{"formula": "OH-terminated α-cristobalite SiO2(101) with 4.9 single Si-OH groups per nm²", "case": "band of the Si-O stretch of OH bonded to La and Si (2 modes per cell) at the reacting site before the step La-O-H* + Hf(NMe2)4 → La-O-Hf(NMe2)3* + HNMe2 (earlier: LaCp3 binds at O-H and loses Cp as CpH, then H2O replaces the grafted group's Cp with OH, releasing CpH (twice)), lateral cell size 1.6 nm²", "xc": "r2SCAN+rVV10", "remark": "other bonds also changed, which the equation doesn't show", "average bond length for the stretching mode [Å]": 1.626, "k∥ (Cartesian, interatomic, along the bond) [eV/Å²]": 25.7, "proportion of the band due to the named motion [%]": 80}